Computed values

| crystal | symmetry | theory | largest atom-resolved magnetic moment [μB] | saturation magnetisation μ_0M_s [T] | abs((N_↑ − N_↓)/(N_↑ + N_↓)) at E<sub>F</sub> [%] | ferromagnetic stabilization energy relative to the lowest competing magnetic order [meV per magnetic atom] |
|---|---|---|---|---|---|---|
| U<sub>4</sub>Ge<sub>2</sub>C<sub>3</sub> | P4/mmm, No. 123 | PBE | 2.18 | 0.00 | 0.0 | -14.9 |